- Al$_{3}$BIn$_{2}$N$_{6}$ (space group P1, triclinic): PBE+D3(BJ) (remark: doubtful: it includes the strain energy of another functional's geometry) energy of mixing from AlInN2 and AlBN2 in the Cm structure 37.95 meV/atom